- molybdenum cobalt silicide MoCo$_{3}$Si$_{4}$ in R3, #146, +3% biaxial strain in the (10-10) plane: GFN1-xTB (tight binding) strain-induced change in total energy 2.698 meV/atom, average in-plane stress (σ$_{xx}$ + σ$_{yy}$)/2 (tensile > 0) 1.327 GPa
- Zn3SeTe2 in C2/c: MACE-MPA-0 (machine-learned potential) bulk modulus K 36 GPa
- Fe5Pt4Ni in P4/mmm, +1.5% uniaxial strain along [001]: r2SCAN density of electronic states g(E) within roughly 0.2 eV on either side of the Fermi level 0.643 states/eV per atom, DOS spin polarization near E$_{F}$ -56.58 %, maximum spin magnetic moment on a single atom 3.264 μB, stress along the uniaxial loading direction (positive for tension) 3.172 GPa
- LaAu7O12 in Im-3: r2SCAN density of electronic states g(E) within roughly 0.4 eV on either side of the Fermi level 0.277 states/eV per atom
- HfTiMo2O10 in P-1: r²SCAN+rVV10 average volume per atom 14.4 A^3/atom
- intermetallic Ag$_{7}$Zn$_{3}$ in C2/m, #12: r2SCAN shortest Ag nearest-neighbour distance 2.705 Å, maximum distance from Ag to its first-shell neighbors 2.928 Å
- tantalum zirconium tungsten carbide TaZrW$_{2}$C$_{4}$ in P2/m, #10: AM05 density of electronic states g(E) within roughly 0.2 eV on either side of the Fermi level 0.340 states/eV per atom
- Ga$_{6}$AsP$_{5}$ in C222, #21: PBEsol average volume per atom 20.5 A^3/atom
- Ti$_{2}$Mn$_{2}$VFeAl$_{2}$ in P$\bar{4}$m2, #115: vdW-DF-C09 (remark: doubtful) calculated band-gap energy 0.00 eV
- ordered W$_{1.5}$Mo$_{0.5}$CuAl$_{5}$ in P4/mmm, #123: r2SCAN E$_{f}$ -0.22 eV per atom
- Ga3AlSe3S in P3m1, +0.75% biaxial strain in the (0001) plane: HSE06+D3 calculated band-gap energy 1.91 eV
- ordered In$_{0.5}$Al$_{1.5}$S$_{0.5}$Te$_{2.5}$ in Cm, #8: rVV10 average volume per atom 31.1 A^3/atom